At the DFT (LDA) level, the (0001) rhombohedral Fe₃Ni surface [R3̄m] (4.8 Å thin film) shows a workfunction of 3.99 eV. At the AM05 level, trigonal CaInGaF₆ [P312] (remark: doubtful: it includes the strain energy of another functional's geometry) shows an enthalpy of formation of -2.78 eV atom⁻¹. According to MACE-MPA-0 (machine-learned potential), a selenium substitutional on chlorine (Se(Cl)) (2-fold site) in triclinic H₄CdCN₂OCl₂ [P1̄] (1/8 substitution) (remark: doubtful: it includes the strain energy of another functional's geometry) has a substitutional energy of 2.07 eV. At the HISS level, the (010) surface of Tl2HgSe2 [Pbam] (11.4 Å film) shows a calculated Eg^dir of 2.025 eV. At the GW (G₀W₀@PBEsol) level, a germanium substitutional on carbon (Ge(C)) in dolomite-type SrMgC₂O₆ (1/8 substitution) shows a calculated largest gap near EF of 6.874 eV and a calculated HOMO-LUMO gap of 6.874 eV. At the DFT-HSE06 level, Ta substituting for Al (site 2 of 3) in FeAl6 [Cmcm] (1 in 24) shows a DOS near EF (about ±0.4 eV) of 0.263 states/eV per atom. According to MS2, a nickel substitutional on rhodium (Ni(Rh)) in CsCl-type RhIn (25% Ni doping) has a DOS near EF (about ±0.4 eV) of 0.558 states/eV per atom. At the r²SCAN+rVV10 level, a neutral C vacancy (next to 1 Si and 3 Ti) in TiSi2NbC4 [P3m1] (32-atom cell, from the pure elements) shows a formation enthalpy of 1.37 eV.